Task: estimate the MS-PBEl result for Y3PS2 in P-3m1.
Answer: mean density of states in a window of roughly ±0.2 eV centred on EF 0.356 states/eV per atom

Q: What does r2SCAN give for a (001) slab of tungsten aluminum selenide W4AlSe8 in F-43m (5.1 Å film)?
A: The mean density of states in a window of roughly ±0.2 eV centred on EF is 0.394 states/eV per atom.

Task: estimate the PBEsol result for a (101) thin film of intermetallic Ta4PtNi (about 8 Å thick, with Pd for the outermost Ni).
Answer: mean density of states in a window of roughly ±0.2 eV centred on EF 1.009 states/eV per atom

Q: What does LDA give for a (11-20) slab of Sc2SbTe in R-3m (8.2 Å film)?
A: The mean density of states in a window of roughly ±0.2 eV centred on EF is 0.755 states/eV per atom.